SnGeSe2, sheet, +2% uniaxial strain along a shortest lattice vector, other dimensions held by MACE-MPA-0 (machine-learned potential) -> lowest q = 0 optical phonon frequency ν_opt (minus sign if imaginary) 54.89 cm-1
monoclinic HfSe2 (hafnium diselenide) in #14, +1% (100) biaxial strain by GGA-PBE -> lowest q = 0 optical phonon frequency ν_opt (minus sign if imaginary) 46.57 cm-1
rhombohedral ordered LiGa0.5Al0.5Ge in #160, +3.6% shear, axes [11-20] and [0001] by SevenNet-l3i5+D3(BJ) (machine-learned potential) -> lowest q = 0 optical phonon frequency ν_opt (minus sign if imaginary) 71.80 cm-1
rhombohedral ZnSiN2 (zinc silicon nitride) in #160 by PET-OMAD-S (machine-learned potential) -> lowest q = 0 optical phonon frequency ν_opt (minus sign if imaginary) 169.5 cm-1